{"formula": "V3GaC2", "sg": "P63/mmc", "case": "(10-10) surface, ending in 0.5 Ga (out of VGa) over V (out of VC), C (out of VC), VGa0.5 (out of VGa) and VC", "xc": "r2SCAN", "mean tensile surface stress (τ_11 + τ_22)/2 [N/m]": 2.0}
{"formula": "columbite-type ZnV2O6", "case": "N_O, site 8d at 0.08 0.12 0.6", "xc": "r2SCAN with HSE06 band edges", "remark": "further charges may be stable", "E(-1/+3) - E_VBM [eV]": 1.80, "E_CBM - E(-1/+3) [eV]": 1.70}